Computed values

lead magnesium sulfide Pb<sub>4</sub>MgS<sub>5</sub> (space group R-3m, no. 166)
functional: PBEsol
remark: without LO-TO splitting
highest zone-center phonon: 276 cm⁻¹

Al<sub>5</sub>N<sub>2</sub>P<sub>2</sub>As (space group R3m, no. 160)
functional: r²SCAN
remark: without LO-TO splitting
highest zone-center phonon: 725 cm⁻¹

ordered In<sub>0.75</sub>Al<sub>0.25</sub>As (space group P3m1, no. 156), -0.75% equibiaxial strain in (0001)
functional: PET-OMAD-S (machine-learned potential)
remark: without LO-TO splitting
highest zone-center phonon: 342 cm⁻¹

PtCuAl<sub>2</sub> intermetallic (space group Fm-3m, no. 225)
functional: PET-OMAD-S (machine-learned potential)
remark: without LO-TO splitting
highest zone-center phonon: 289 cm⁻¹

strontium copper oxide Sr<sub>2</sub>CuO<sub>4</sub> (space group I4/mmm, no. 139), P = 16 GPa
functional: HSE06
remark: without LO-TO splitting
highest zone-center phonon: 682 cm⁻¹

Zr<sub>2</sub>FeIn intermetallic (space group P4/mmm, no. 123)
functional: r²SCAN
remark: doubtful: it relaxed to a cell whose proportions differ from the given one's by over 8%; without LO-TO splitting
highest zone-center phonon: 202 cm⁻¹

Rb<sub>2</sub>TiBr<sub>6</sub> (rubidium hexabromotitanate(IV)) (space group I4/m, no. 87)
functional: r²SCAN
remark: without LO-TO splitting
highest zone-center phonon: 252 cm⁻¹

HfSn<sub>2</sub> intermetallic (space group I4/mcm, no. 140)
functional: r²SCAN
remark: without LO-TO splitting
highest zone-center phonon: 199 cm⁻¹

Sr4SbBiO (space group I4mm)
functional: PBEsol
remark: without LO-TO splitting
highest zone-center phonon: 279 cm⁻¹

VRh<sub>3</sub> intermetallic (space group Pm-3m, no. 221), +1.5% axial strain along [111] at fixed cross-section
functional: PBEsol
remark: without LO-TO splitting
highest zone-center phonon: 237 cm⁻¹

YCuS2 (space group P3m1), on the lattice of YCuSe2
functional: HSE06
remark: without LO-TO splitting
highest zone-center phonon: 281 cm⁻¹

Ba<sub>2</sub>SbCl (space group R-3m, no. 166)
functional: PBEsol
remark: without LO-TO splitting
highest zone-center phonon: 122 cm⁻¹

Mg<sub>3</sub>BN<sub>3</sub> (magnesium boronitride) (space group P4/mmm, no. 123)
functional: HSE06
remark: without LO-TO splitting
highest zone-center phonon: 1798 cm⁻¹

magnesium copper aluminum selenide Mg<sub>2</sub>CuAlSe<sub>4</sub> (space group I-42m, no. 121), -3% equibiaxial strain in (100)
functional: HSE06
remark: without LO-TO splitting
highest zone-center phonon: 366 cm⁻¹

Cu2Sb-type manganese aluminum germanide, P = 15 GPa
functional: PBEsol
remark: without LO-TO splitting
highest zone-center phonon: 389 cm⁻¹

CaLa<sub>2</sub>Zn<sub>3</sub> intermetallic (space group P4/mmm, no. 123)
functional: PBEsol
remark: without LO-TO splitting
highest zone-center phonon: 170 cm⁻¹